Computed values

compound & functional & remark & diffusion barrier of the Nb_RhV_Rh pair along [001] [eV] & diffusion barrier of the Nb_RhV_Rh pair along [1$\bar{3}$0] [eV] & E$_m$^[1$\bar{3}$0] (Nb interstitial/interstitialcy) [eV] \\
\hline
Nb grain-boundary diffusion in fcc Rh along the Σ5 (310)[001] symmetric tilt boundary & RPBE & the same calculation in r2SCAN missed its lab check & 1.02 & 1.18 & 0.69 \\